crystal & symmetry & system & functional & remark & net magnetic moment μ [μB/atom] & experiment \\
\hline
PdRuF$_{6}$ & No. 148 & -1% biaxial strain in the (0001) plane & DFT-PBEsol & doubtful: two programs disagree under PBEsol & 0.0 & - \\
antiperovskite Mn$_{4}$N & No. 221 & +1.5% uniaxial strain along [001], other dimensions held & DFT (LDA) & - & 2.2 & unstrained Mn4N (ε, Pm-3m): saturation moment per atom = 0.228 μB (77 K, magnetic measurement) \\
CaMnSi2O6 & R-3 & - & LC-ωPBE & - & 0.5 & - \\
KCoO$_{2}$ & No. 129 & - & r2SCAN-L & not the ground state & 1.0 & - \\
Pt$_{3}$Ni$_{2}$In & No. 123 & - & PBEsol+SOC & - & 0.2 & - \\
MnIrCoGe & F-43m & at 12 GPa & DFT (LDA) & - & 1.3 & - \\
CrCdAlF$_{6}$ & No. 149 & on the lattice of CrCdInF6 & DD-RSH-CAM & - & 0.3 & - \\
FeIr$_{3}$ & No. 123 & - & TM & - & 0.0 & - \\
ZrV$_{2}$N$_{3}$ & No. 123 & - & r2SCAN+rVV10 & - & 0.6 & - \\
Fe$_{2}$Co & No. 139 & at 16 GPa & DFT-HSE06 & - & 2.5 & - \\
PtRh4Au4 & I4/mmm & - & DFT-r2SCAN & - & 0.5 & - \\
MnPtNi$_{2}$ & No. 12 & - & HSE03 & - & 1.5 & - \\